First-principles data

With r²SCAN+D4, we obtain for Sb3AsTe6 (space group Cm) an incompressibility of 27 GPa.
Calculations on Y2Co15Al2 (space group R-3m) with r2SCAN yield an incompressibility of 157 GPa.
Calculations on Rb2Sc2In2O7 (space group P-31m) with r2SCAN yield an incompressibility of 103 GPa.
With r²SCAN+rVV10, we obtain for Ca3Ir2Sn2 (space group Pbcm) an incompressibility of 71 GPa.
With r²SCAN+D4, we obtain for La2Ga2Se (space group R-3m) an incompressibility of 70 GPa.
Calculations on Sc2SbS (space group R-3m) with r2SCAN yield an incompressibility of 84 GPa.
With r2SCAN, we obtain for LuFe4Al8 (space group I4/mmm) an incompressibility of 122 GPa.
Calculations on KBaZn4As4 (space group P4/mmm) with r²SCAN+rVV10 yield an incompressibility of 43 GPa.